Calculated properties

HISS gives a substitutional arsenic impurity at the nitrogen site in AlN (N↑ − N↓ equivalent to 1 μB at q = +1 and 0 μB at q = 0) (remark: this method missed its lab check) a (+1/0) defect level above the top of the valence band of 1.61 eV and a (+1/0) defect level below the bottom of the conduction band of 5.01 eV.
r2SCAN gives a single interstitial W atom in a-GeSe (averaged over the lowest-energy site in each cell) (remark: not checked against measurements; a learned potential made the glass; inside a band) a (+6/+5) defect level above the top of the valence band of -0.34 eV, a (+5/+4) defect level above the top of the valence band of -0.31 eV and a (+4/+3) defect level above the top of the valence band of -0.23 eV.
dielectric-dependent range-separated hybrid r²SCAN predicts that F on S's site in free-standing monolayer MoS2 (2H) under 2% biaxial tension (remark: a charge is only barely stable; such values missed their lab check) has a (0/−1) defect level above the top of the valence band of 2.19 eV, a (0/−1) defect level below the bottom of the conduction band of 0.05 eV and a position of the 0/-1 defect transition level relative to E_vac of -4.32 eV.
G0W0 from r²SCAN + r²SCAN+rVV10 relaxation energies gives a substitutional silicon impurity at the selenium site in rhombohedral Bi₂Se₃ in R3̄m (substitutional on Wyckoff letter c (multiplicity 6), bismuth coordination number 3, mean neighbour distance 2.85 Å) (remark: spin-orbit coupling matters here, and is left out; a charge may not be stable; not converged with the cell's size; not checked against measurements) a (0/−2) defect level above the top of the valence band of 0.73 eV.
HSE06 predicts that a substitutional potassium impurity at the yttrium site in yttrium aluminum garnet (Y₃Al₅O₁₂) (remark: the host's gap may be too narrow) has a (+1/0) defect level above the top of the valence band of 0.57 eV, a (+1/0) defect level below the bottom of the conduction band of 5.71 eV, a (0/−1) defect level above the top of the valence band of 1.10 eV, a (0/−1) defect level below the bottom of the conduction band of 5.18 eV, a (−1/−2) defect level above the top of the valence band of 1.41 eV and a (−1/−2) defect level below the bottom of the conduction band of 4.87 eV.
DD-r²SCAN predicts that a germanium divacancy in zinc-blende Si₀.₅Ge₀.₅ in F4̄3m (chemically ordered alloy, total spin moment of 1 μ_B in the -1 charge state and 0 μ_B in the -2 charge state) (remark: the same atoms are lower as another defect) has a (−1/−2) defect level above the top of the valence band of 0.64 eV and a (−1/−2) defect level below the bottom of the conduction band of 0.46 eV.
HSE06 gives Ir on Al's site in GaAl3P4 in P-43m (an ordered alloy) (remark: spin-orbit coupling matters here, and is left out; less sure for a partly filled d or f shell) a (+2/+1) defect level above the top of the valence band of 0.32 eV, a (+2/+1) defect level below the bottom of the conduction band of 1.99 eV, a (+1/0) defect level above the top of the valence band of 0.89 eV, a (+1/0) defect level below the bottom of the conduction band of 1.42 eV, a (0/−1) defect level above the top of the valence band of 1.52 eV and a (0/−1) defect level below the bottom of the conduction band of 0.79 eV.
DD-r²SCAN gives a defect pair of a substitutional aluminum impurity at the yttrium site and a substitutional hafnium impurity at the yttrium site in cubic Y₂O₃ (lowest-energy structure taken separately for each charge) (remark: not checked against measurements) a (+1/0) defect level above the top of the valence band of 5.79 eV, a pressure coefficient of the (+1/0) charge transition level with respect to the valence band edge of 17 meV/GPa and a pressure dependence of the (+1/0) level depth below EC, d(EC − ET)/dP of 12 meV/GPa.
r2SCAN gives a defect pair of a substitutional scandium impurity at the silicon site and a carbon self-interstitial in 4H-SiC in P6₃mc (quasi-cubic Si site, spin moment 0 μB in charge state +1 and 1 μB in charge state 0) (remark: this method missed its lab check) a (+1/0) defect level above the top of the valence band of 1.22 eV and a (+1/0) defect level below the bottom of the conduction band of 1.39 eV.
DD-r²SCAN gives Ca on Ga's site next to Ca on Ga's site in wurtzite GaN in P63mc (in its lowest form at each charge) (remark: the pair may not be bound; not checked against measurements) a (−1/−2) defect level above the top of the valence band of 1.58 eV, a pressure coefficient of the (-1/-2) charge transition level with respect to the valence band edge of 3 meV/GPa and a pressure dependence of the (-1/-2) level depth below EC, d(EC − ET)/dP of 35 meV/GPa.
r²SCAN with HSE06 band edges gives a substitutional cobalt impurity at the lithium site in ferroelectric LiTaO₃ (remark: less sure for a partly filled d or f shell; the carriers may be the host's own; a charge may not be stable; the host's gap is unsure; this method missed its lab check) a (+4/+3) defect level above the top of the valence band of 0.81 eV and a (+4/+3) defect level below the bottom of the conduction band of 4.63 eV.
HSE06 predicts that a substitutional molybdenum impurity at the zinc site in sphalerite (ZnS) (remark: less sure for a partly filled d or f shell; the host's gap may be too narrow) has a (+2/+1) defect level above the top of the valence band of 1.12 eV, a (+2/+1) defect level below the bottom of the conduction band of 2.25 eV, a (+1/0) defect level above the top of the valence band of 1.97 eV, a (+1/0) defect level below the bottom of the conduction band of 1.41 eV, a (0/−1) defect level above the top of the valence band of 3.03 eV and a (0/−1) defect level below the bottom of the conduction band of 0.34 eV.
G0W0 from r²SCAN + r²SCAN relaxation energies gives interstitial Pd in α-quartz GeO2 in P3121 (remark: a lower state may be missing; less sure for a partly filled d or f shell; the host's gap may be too narrow; not converged with the cell's size; not checked against measurements) a (+1/0) defect level above the top of the valence band of 4.62 eV.
r2SCAN gives C on O's site next to Sn on Hf's site in monoclinic HfO2 in P21/c (on the O site with 3 Hf neighbours at a mean 2.08 Å, net spin 2 μB at charge 0 and 1 μB at charge -1, in a metastable form at charge -1) (remark: one charge is never the lowest (negative U); the spin is unsure; this method missed its lab check) a (0/−1) defect level above the top of the valence band of 2.39 eV and a (0/−1) defect level below the bottom of the conduction band of 2.19 eV.
HISS gives a defect pair of a substitutional nitrogen impurity and oxygen at an interstitial site in Ge (N↑ − N↓ equivalent to 0 μB at q = +1 and 1 μB at q = 0) (remark: this method missed its lab check) a (+1/0) defect level above the top of the valence band of 0.24 eV and a (+1/0) defect level below the bottom of the conduction band of 0.82 eV.
DD-r²SCAN gives a defect pair of a substitutional yttrium impurity at the lanthanum site and an oxygen self-interstitial in hexagonal La₂O₃ in P3̄m1 (lowest-energy structure taken separately for each charge) (remark: not checked against measurements) a (+2/0) defect level above the top of the valence band of 1.40 eV, a pressure coefficient of the (+2/0) charge transition level with respect to the valence band edge of -26 meV/GPa and a pressure dependence of the (+2/0) level depth below EC, d(EC − ET)/dP of 29 meV/GPa.